Q: What does r2SCAN meta-GGA give for the 12 O atoms (those within 4 Å of the defect) at an O vacancy (charge +2; the missing O was bonded to 2 In and 2 Zn; nearest metals In at 2.2 Å, In at 2.4 Å, Zn at 2.7 Å, Zn at 2.9 Å and Zn at 3.1 Å) in amorphous InGaZnO4 (cooled at 270 K/ps) (remark: not checked against measurements; a learned potential made the glass; without the cell's charged background, about 0.2 eV higher per unit of positive charge)?
A: The site-averaged initial-state O 1s CLBE shift relative to the same sites without the defect is 0.26 eV.